Simulation summary

compound; system; method; remark; isotropic component of the aluminum-27 hyperfine interaction [MHz]; axial part b of the aluminum-27 hyperfine interaction (A∥ = A_iso + 2b) [MHz]
2H-AlN; substitutional zirconium impurity at the aluminum site neighboring a substitutional hafnium impurity at the aluminum site, charge -1, spin 1/2, about Cs symmetry, nucleus: Al with 4 N at 1.88 to 1.90 Å, 5.41 Å from the atom with the most spin, mean of 2 alike; hybrid DFT (HSE06); the isotropic part lacks core polarization; 7.96; 0.49
α-Al2O3; substitutional gallium impurity at the aluminum site neighboring a substitutional carbon impurity at the oxygen site, charge 0, spin 1, about C1 symmetry, nucleus: Al with 5 O at 1.85 to 1.99 Å and 1 C at 1.94 Å, 1.94 Å from the atom with the most spin; DD-PBE0 on HSE06 geometries; the isotropic part lacks core polarization; 9.55; 4.25